DFT results

crystal & space group & system & theory & remark & result \\
\hline
LiC2O2 & #12 & phosphorus on the carbon site (site 2 of 2), substituted fraction x = 1/20 & DFT (LDA) & doubtful: it includes the strain energy of another functional's geometry & energy of substitution 0.83 eV \\
LaCuO3 & #167 & arsenic on the copper site, with 25% arsenic & DFT-r2SCAN & - & unit cell dimension a 5.533 angstrom; cell length c 13.27 angstrom; average nearest-neighbor distance at the 6-coordinate dopant site 1.843 angstrom; relative change in volume per atom 2.468 % \\
Hf2N2Se(11-20) slab & #194 & film 7.2 angstroms in thickness & PET-OMat-S (machine-learned potential) & - & surface energy σ 1.24 J/m2 \\
HgMg3Te4 & #25 & - & PET-OMat-S (machine-learned potential) & - & average volume per atom 35.1 A^3/atom \\